1. a-Ru46W28N26, nspin = 1: r2SCAN meta-GGA (remark: a learned potential made the glass) mean net atomic charge of N from Bader analysis -1.32 e, mean net atomic charge of Ru from Bader analysis -0.07 e, mean net atomic charge of W from Bader analysis 1.34 e